crystal & method & remark & barrier to pass through the sheet from where it lands [eV] \\
\hline
system of one Cl atom and a single unsupported 1H-WS2 sheet without defects & r2SCAN+rVV10 & r2SCAN+rVV10 missed the one such barrier measured; the atom probably desorbs more easily than it passes & 8.59 \\